DFT results

r2SCAN predicts that the HoNiSi2(110) surface (Cmcm) (no spin) has a WF of 3.4 eV.

r2SCAN gives the LiMgPd2(110) surface (Fm-3m) a WF of 3.9 eV.

r2SCAN predicts that the (0001) surface of Mg2Co3Si (P63/mmc) has a WF of 3.7 eV.

r2SCAN gives the NbMoO4(010) surface (Cmmm) a WF of 4.5 eV.